First-principles data

α-cristobalite SiO$_{2}$(101) slab with single (Q3) silanols at a coverage of 4.9 nm⁻², C atom (in C3H9O4Si; bonded to 3 H and O; one of 2 alike) of the adsorbed product of the step O-SiMe2(OMe)* + O3 → O-SiMe(OMe)(OOOMe)* (earlier: SiMe2(OMe)2 binds at O-H and loses OMe as MeOH), at a coverage of 0.61/nm²; r²SCAN on r²SCAN+rVV10 geometries (remark: the product may have lower forms); ground-state QTAIM charge of C: 0.40 e; final-state Bader charge of C, including the core-hole charge: -0.61 e; adsorbate Bader electron gain in the core-hole state (overstates charge transfer): 0.05; range (max − min) of C 1s shifts over like atoms in the initial-state approximation: 0.22 eV
clean Ir(111), C atom (in C6H18N3Ti; bonded to 3 H and N; one of 6 alike) of the adsorbed product of the step Ti(NMe2)4 → Ti(NMe2)3* + NMe2*, at a coverage of 0.98/nm²; r²SCAN on r²SCAN+rVV10 geometries (remark: the product may have lower forms); ground-state QTAIM charge of C: 0.32 e; final-state Bader charge of C, including the core-hole charge: -0.80 e; adsorbate Bader electron gain in the core-hole state (overstates charge transfer): 0.61; range (max − min) of C 1s shifts over like atoms in the initial-state approximation: 0.58 eV
W(110) with half a monolayer of O adsorbed at three-fold hollows in a (2×1) pattern, C atom (in C6H14N; bonded to H, N and 2 C; C-N 1.50 Å, C-C 1.53 to 1.54 Å) of the adsorbed product of the step SiH3(NiPr2) → SiH3* + NiPr2*, at a coverage of 0.88/nm²; r²SCAN on r²SCAN+rVV10 geometries (remark: the product may have lower forms); ground-state QTAIM charge of C: 0.35 e; final-state Bader charge of C, including the core-hole charge: -0.70 e; adsorbate Bader electron gain in the core-hole state (overstates charge transfer): 0.56
hydroxylated hexagonal La$_{2}$O$_{3}$(0001) surface at a coverage of 10.0 OH nm⁻², C atom (in C4H13N2OZr; bonded to 3 H and N; one of 4 alike) of the adsorbed product of the step O-Zr(NMe2)3* + H2O → O-Zr(NMe2)2(OH)* + HNMe2 (earlier: Zr(NMe2)4 binds at O-H and loses NMe2 as HNMe2), at a coverage of 0.83/nm²; r²SCAN on r²SCAN+rVV10 geometries (remark: one of several forms of this termination; the surface is metastable, as it has a lower form; the product may have lower forms; a little less sure, as it converged slowly); final-state Bader charge of C, including the core-hole charge: -0.74 e; adsorbate Bader electron gain in the core-hole state (overstates charge transfer): 0.14
fluorinated monoclinic HfO2(-111), with 18.3 F per nm², C atom (bonded to 3 H, and to Hf of the surface) of intact adsorbed InMe3, coverage 0.76 per nm²; r²SCAN on r²SCAN+rVV10 geometries (remark: the surface is metastable, as it has a lower form; partly dissociated, with a bond stretched by over 18%; at best metastable, as a reacted form is lower; a bond of the surface opens); ground-state QTAIM charge of C: -0.51 e; final-state Bader charge of C, including the core-hole charge: -1.28 e; adsorbate Bader electron gain in the core-hole state (overstates charge transfer): 0.27
NH$_{2}$- and NH-covered beta-phase Si$_{3}$N$_{4}$(0001) (6.0 and 6.0 per nm², respectively), C atom (in C4H13N2Si; bonded to 3 H and C; one of 3 alike) of the adsorbed product of the step N-SiH2(NHtBu)* + NH2 → N-SiH(NH2)(NHtBu)* + H (earlier: SiH2(NHtBu)2 binds at N-H and loses NHtBu as tBuNH2), at a coverage of 0.67/nm²; r²SCAN on r²SCAN+rVV10 geometries (remark: the product may have lower forms); ground-state QTAIM charge of C: 0.05 e; final-state Bader charge of C, including the core-hole charge: -1.09 e; adsorbate Bader electron gain in the core-hole state (overstates charge transfer): 0.08; range (max − min) of C 1s shifts over like atoms in the initial-state approximation: 0.17 eV
clean, dimerized Si$_{0.5}$Ge$_{0.5}$(100) with p(2x2) dimer buckling, C atom (bonded to 3 C and Ru) of intact adsorbed Ru(EtCp)2, at a coverage of 0.82/nm²; r²SCAN on r²SCAN+rVV10 geometries (remark: one random arrangement of the alloy; partly dissociated, with a bond stretched by over 18%; less sure, as electrons probably drifted into a level that the hole pulls down); final-state Bader charge of C, including the core-hole charge: -1.21 e; adsorbate Bader electron gain in the core-hole state (overstates charge transfer): 0.47
hydroxyl-covered monoclinic ZrO$_{2}$($\bar{1}$11) with a bridging OH density of 4.5 × 10¹⁴ cm⁻², C atom (bonded to 3 H and C) of intact adsorbed butanal, at a coverage of 0.75/nm²; r²SCAN on r²SCAN+rVV10 geometries (remark: a bond of the surface opens); ground-state QTAIM charge of C: 0.00 e; final-state Bader charge of C, including the core-hole charge: -1.10 e; adsorbate Bader electron gain in the core-hole state (overstates charge transfer): 0.09
clean Co(0001), C atom (in CH3Al; bonded to 3 H and Al) of reacted AlHMe2 (split into CH3Al (on Co), H (on Co) and CH3 (on Co)), at a coverage of 1.19/nm²; r²SCAN on r²SCAN+rVV10 geometries (remark: other products may be lower); ground-state QTAIM charge of C: -0.80 e
TiN [Fm-3m], cleavage through a sheet of C on N sites in the (100) plane, 2.79 C per nm² or 1 per 4 primitive cells of the plane, neutral cell, cut between atomic planes 2.12 Å apart, with Ti and N outermost on both sides, with C in the crystal before cleaving; r2SCAN; net Bader charge of carbon: -1.96 e; closest C-Ti contact: 2.098 Å; dilation normal to the plane of the sheet: 0.06 Å
H-terminated Si(111) (one H per top-layer Si atom), C atom (in CH3; bonded to 3 H, and to Si of the surface) of reacted CH2 (turned into CH3 (with H from the slab, on Si)), at a coverage of 0.87/nm²; r²SCAN on r²SCAN+rVV10 geometries (remark: other products may be lower); ground-state QTAIM charge of C: -0.76 e; final-state Bader charge of C, including the core-hole charge: -1.39 e; adsorbate Bader electron gain in the core-hole state (overstates charge transfer): 0.28
4H-SiC, defect pair of boron replacing carbon and boron replacing carbon, 4H phase, q = 0, C lattice site with 4 C–Si distances of 1.89 Å; r2SCAN; Bader charge on a single C atom at 4.0 Å from the defect centre: -2.72 e; avg. Bader charge (2 C sites, 4.1 Å from defect center): -2.73 e; avg. Bader charge (2 C sites, 4.6 Å from defect center): -2.67 e
bare r-SnO$_{2}$(110) (rutile phase), C atom (in C2H6N; bonded to 3 H and N; one of 2 alike) of reacted HfCp(NMe2)3 (split into C9H17HfN2 (on O) and C2H6N (on Sn)), at a coverage of 0.78/nm²; r²SCAN on r²SCAN+rVV10 geometries (remark: other products may be lower); ground-state QTAIM charge of C: 0.32 e; final-state Bader charge of C, including the core-hole charge: -0.78 e; adsorbate Bader electron gain in the core-hole state (overstates charge transfer): 0.18; range (max − min) of C 1s shifts over like atoms in the initial-state approximation: 0.10 eV
pristine InP(110), C atom (in C2H5; bonded to 3 H and C) of the adsorbed product of the step ZnEt2 → ZnEt* + Et*, at a coverage of 0.68/nm²; r²SCAN on r²SCAN+rVV10 geometries (remark: the product may have lower forms); ground-state QTAIM charge of C: 0.01 e; final-state Bader charge of C, including the core-hole charge: -1.09 e; adsorbate Bader electron gain in the core-hole state (overstates charge transfer): 0.24
Mo(110) with half a monolayer of O adsorbed at three-fold hollows in a (2×1) pattern, C atom (in C13H17HfO; bonded to H, 2 C and Hf; one of 8 alike) of reacted Hf(MeCp)2Me(OMe) (split into C13H17HfO (on Mo and O) and CH3 (on Mo)), at a coverage of 0.55/nm²; r²SCAN on r²SCAN+rVV10 geometries (remark: other products may be lower); ground-state QTAIM charge of C: -0.24 e; final-state Bader charge of C, including the core-hole charge: -1.29 e; adsorbate Bader electron gain in the core-hole state (overstates charge transfer): 0.51; range (max − min) of C 1s shifts over like atoms in the initial-state approximation: 0.34 eV
hydroxylated α-Al2O3(0001), with 15.3 bridging OH per nm², C atom (in a molecule with no bond to the surface; bonded to 3 H and N; one of 2 alike) of intact adsorbed 1,3-dimethylimidazol-2-ylidene, coverage 0.73 per nm²; r²SCAN on r²SCAN+rVV10 geometries; ground-state QTAIM charge of C: 0.33 e; final-state Bader charge of C, including the core-hole charge: -0.77 e; adsorbate Bader electron gain in the core-hole state (overstates charge transfer): 0.07; range (max − min) of C 1s shifts over like atoms in the initial-state approximation: 0.07 eV
bare diamond(100), with symmetric dimers (2×1), surface C atom (bonded to 3 C, and to O of the adsorbate; 0.1 Å above the adsorbate-free surface's top heavy atom) beside reacted MeOH (split into CH3O (on C) and H (on C)), coverage 0.99 per nm²; r²SCAN on r²SCAN+rVV10 geometries (remark: other products may be lower); ground-state QTAIM charge of C: 0.60 e; final-state Bader charge of C, including the core-hole charge: -0.41 e
clean Al(111), C atom (in C12H10Co2O6; bonded to 2 C and 2 Co) of reacted dicobalt hexacarbonyl tert-butylacetylene (rearranged), at a coverage of 0.91/nm²; r²SCAN on r²SCAN+rVV10 geometries (remark: other products may be lower; a charge-transfer final state, so the main line may lie higher); final-state Bader charge of C, including the core-hole charge: -1.20 e; adsorbate Bader electron gain in the core-hole state (overstates charge transfer): 0.82
Ru(0001), with a full layer of H in fcc hollows, C atom (in a molecule with no bond to the surface; bonded to 2 H and 2 C; one of 2 alike) of intact adsorbed Ru(EtCp)2, coverage 0.99 per nm²; r²SCAN on r²SCAN+rVV10 geometries; ground-state QTAIM charge of C: 0.08 e; final-state Bader charge of C, including the core-hole charge: -1.08 e; adsorbate Bader electron gain in the core-hole state (overstates charge transfer): 0.24
bare Ti(0001), C atom (in CHO2; bonded to H and 2 O, and to 2 Ti of the surface) of reacted HCOOH (split into CHO2 (on Ti) and H (on Ti)), coverage 0.84 per nm²; r²SCAN on r²SCAN+rVV10 geometries (remark: other products may be lower); ground-state QTAIM charge of C: 0.50 e; final-state Bader charge of C, including the core-hole charge: -0.20 e; adsorbate Bader electron gain in the core-hole state (overstates charge transfer): 0.61
bare GaN(10-10), C atom (bonded to O and Co) of intact adsorbed CoCp(CO)2, coverage 1.01 per nm²; r²SCAN on r²SCAN+rVV10 geometries (remark: less sure, as electrons probably drifted into a level that the hole pulls down); final-state Bader charge of C, including the core-hole charge: 0.22 e; adsorbate Bader electron gain in the core-hole state (overstates charge transfer): 0.39
hydroxylated wurtzite ZnO(0001), with 5.6 bridging OH per nm², C atom (bonded to O and Mo, and to O of the surface) of intact adsorbed Mo(CO)6, coverage 0.92 per nm²; r²SCAN on r²SCAN+rVV10 geometries (remark: the slab has an unscreened polarization field; a bond of the surface opens; less sure, as electrons probably drifted into a level that the hole pulls down); final-state Bader charge of C, including the core-hole charge: 0.40 e; adsorbate Bader electron gain in the core-hole state (overstates charge transfer): 0.80
Au [Fm$\bar{3}$m, No. 225], carbon diffusing interstitially, at the highest-energy saddle point for 3D diffusion, C coordinated by 3 Au; r2SCAN; net Bader charge of carbon: -0.37 e; QTAIM atomic basin volume of C: 8.5 Å3
bare Ge(100), with buckled dimers (p(2×2)), C atom (bonded to 3 H and Si; one of 3 alike) of intact adsorbed SiMe3(OMe), coverage 0.78 per nm²; r²SCAN on r²SCAN+rVV10 geometries; ground-state QTAIM charge of C: -0.80 e; final-state Bader charge of C, including the core-hole charge: -1.45 e; adsorbate Bader electron gain in the core-hole state (overstates charge transfer): 0.14; range (max − min) of C 1s shifts over like atoms in the initial-state approximation: 0.28 eV
Ta4N5 [I4/m], C migration by the interstitial mechanism, on the way C takes a site of N and pushes that atom out, at the highest saddle for diffusion in three dimensions, C next to 2 N; r2SCAN; net Bader charge of carbon: -0.24 e; QTAIM atomic basin volume of C: 6.7 Å3
clean Cu(111), C atom (in C3NiO3; bonded to O and Ni; one of 3 alike) of the adsorbed product of the step Ni(CO)4 → Ni(CO)3* + CO*, at a coverage of 1.14/nm²; r²SCAN on r²SCAN+rVV10 geometries (remark: the product may have lower forms); ground-state QTAIM charge of C: 0.94 e; final-state Bader charge of C, including the core-hole charge: 0.31 e; adsorbate Bader electron gain in the core-hole state (overstates charge transfer): 0.89
AlN [P6$_{3}$mc, No. 186], cleavage through a sheet of C on N sites in the (10-10) plane, WZ structure, 1 C per 4 primitive 2D cells (1.62 per nm²), cell charge q = 0, cut where the layer spacing is 1.79 Å, Al and N outermost on each face, C on the cleaved face after relaxation; r2SCAN; net Bader charge of carbon: -2.22 e; closest C-Al contact: 1.873 Å; z(C) − z(topmost host atom): 0.10 Å; atomic magnetic moment of carbon: 0.41 μB
pristine RuAl(110), C atom (bonded to H, 2 C and Co, and to Ru of the surface) of intact adsorbed CoCp2, at a coverage of 1.00/nm²; r²SCAN on r²SCAN+rVV10 geometries (remark: partly dissociated, with a bond stretched by over 18%; may be in another magnetic state; at best metastable, as a reacted form is lower); ground-state QTAIM charge of C: -0.20 e; final-state Bader charge of C, including the core-hole charge: -1.17 e; adsorbate Bader electron gain in the core-hole state (overstates charge transfer): 0.91